[SevenNet-0+D3(BJ) (machine-learned potential)] ordered Ba0.5Sr0.5Zr0.5Ti0.5O3 [F-43m, cubic]: formation energy per atom = -3.3 eV/atom
[r2SCAN meta-GGA] Ca2Pd6Ge3 [P-62m, hexagonal]: formation energy per atom = -0.7 eV/atom
[TM] PbZr3O7 [P21/m, monoclinic], P(O) (site 6 of 7), substituted fraction x = 1/28: total spin moment per cell = 1 Bohr magnetons, largest local spin magnetic moment μ_spin = 0.281 Bohr magnetons
[HSE06 hybrid DFT] SrMgZnGa2 [I-4m2, tetragonal], Ge(Ga), substituted fraction x = 1/10: N(E) within ~0.4 eV of EF = 0.327 states/eV per atom
[r2SCAN meta-GGA] W2RuSe4 [P-1, triclinic], P(Se) (site 3 of 4), substituted fraction x = 1/16: ΔE_sub = 1.5 eV
[HSE06 hybrid DFT] Ra2Si [Fm-3m], (111) surface, 9.3 Å film (remark: doubtful: it includes the strain energy of another functional's geometry): γ_surf = 0.3 J/m2
[DFT (PBEsol)] AgZnPS3O [P1, triclinic]: bulk modulus = 37 GPa
[vdW-DF-cx] Ca3Mg4 [I4/mmm], (001) surface, 14.7 Å film (remark: doubtful): N(E) within ~0.2 eV of EF = 0.574 states/eV per atom
[HSE06 hybrid DFT] Li2SrAsH(100) [Cmcm, orthorhombic], film thickness 4.2 Å: slab thickness between the outermost nuclei = 2.131 Å, shortest interatomic distance d_min = 1.824 Å
[DFT (PBEsol)] W2SnS4Se2, Sn(Se)^0 (8-fold site) in a sheet, periodic cell with 27 atoms: calculated largest gap near EF = 0.224 eV, calculated HOMO-LUMO energy gap ΔEHL = 0.224 eV
[r2SCAN+rVV10] CsPbTlBr6(11-20) [P312, trigonal], film thickness 7.5 Å: electron affinity (EA) = 4.8 eV
[optB88-vdW] BaW4O12 [Im-3m, cubic], Mo(W), substituted fraction x = 1/8: N(E) within ~0.4 eV of EF = 0.179 states/eV per atom
[DFT (PBEsol)] HgCdSTe [R3m]: calculated HOMO-LUMO energy gap ΔEHL = 0.000 eV
[v2-sregTM] iridium(VI) oxide [R-3c, rhombohedral], O(i)^0, periodic cell with 32 atoms: N(E) within ~0.4 eV of EF = 0.549 states/eV per atom
[DFT (PBEsol)] Rb2AgRhCl6, (10-10)-oriented slab, slab thickness of about 12 Å, indexed in the ordered cell, Rb atoms nearest the surface replaced with K: ionization potential = 5.0 eV
[DFT (PBEsol)] LaYPd5Ga2 [P4/mmm, tetragonal], Pb(Ga), substituted fraction x = 1/8: ΔE_sub = 1.4 eV
[HSE06 hybrid DFT] Co2AlSi2 [P-3m1, trigonal], Fe(Co), substituted fraction x = 1/18: N(E) within ~0.4 eV of EF = 0.267 states/eV per atom
[DFT (PBEsol)] CaGe2O5 [Pbam]: formation energy per atom = -2.2 eV/atom
[HSE06 hybrid DFT] HfTaVC2 [R3m, rhombohedral], B(C) (next to 3 Ta and 3 V), substituted fraction x = 1/14 (remark: doubtful: it includes the strain energy of another functional's geometry): ΔE_sub = 0.5 eV
[PBEsol+DMFT] CsFeMo2O8 [P-3, trigonal] (remark: not the ground state): largest lasting magnetic moment of any d shell in the paramagnetic regime = 4.642 Bohr magnetons, highest instantaneous on-site magnetic moment of the d electrons = 4.679 Bohr magnetons
[DFT-LDA] Pt2Cu(100) [Cmcm, orthorhombic], film thickness 7.5 Å: N(E) within ~0.2 eV of EF = 1.198 states/eV per atom
[rVV10] BiSbTe3 [Pmn21, orthorhombic], nanosheet, 1 monolayer: harmonic average of the effective mass of holes over crystal directions = 0.700 m_0
[PET-OMAD-S (machine-learned potential)] ordered Zr0.5Ti0.5Zn2Al5 [P-1, triclinic] (remark: doubtful): atomic volume = 16 A^3/atom
[DFT (PBEsol)] BaPd2Sb2(100) [P4/nmm, tetragonal], film thickness 7.1 Å: γ_surf = 0.8 J/m2
[vdW-DF2] Ba2CN2I2 [C2/m], (010) surface, 11.9 Å film (remark: doubtful: the cells may differ in a second way, such as a distortion that only some of them made, so their differences needn't come from the stated change): calculated band-gap energy = 2.8 eV
[DFT (PBEsol)] YIr2 [P63/mmc, hexagonal], Ta(Y), doped with 8.33% tantalum: N(E) within ~0.4 eV of EF = 0.656 states/eV per atom
[r2SCAN meta-GGA] CoPtZn2 [Fm-3m], (110) surface, 10.4 Å film: γ_surf = 1.1 J/m2
[GAM] CaTi2O4 [Cmcm, orthorhombic], Al(Ti), substituted fraction x = 1/12: N(E) within ~0.4 eV of EF = 0.478 states/eV per atom
[DFT (PBEsol)] ordered In0.6Ga0.4P0.6Sb0.4(010) [Cm, monoclinic], film thickness 8.4 Å: electron affinity (EA) = 4.0 eV
[DFT-LDA] MgNi2Al(110) [Fm-3m, cubic], film thickness 6.2 Å: electron work function = 4.2 eV
[HSE06 hybrid DFT] Fr2NiCl6 [Fm-3m, cubic], V(Cl)^0, periodic cell with 36 atoms: calculated largest gap near EF = 1.837 eV, calculated HOMO-LUMO energy gap ΔEHL = 1.837 eV, total spin moment per cell = 1 Bohr magnetons, largest local spin magnetic moment μ_spin = 0.986 Bohr magnetons
[DFT (PBEsol)] CuNiIrS4 [Imma, orthorhombic], Al(Ir), substituted fraction x = 1/4: N(E) within ~0.4 eV of EF = 0.470 states/eV per atom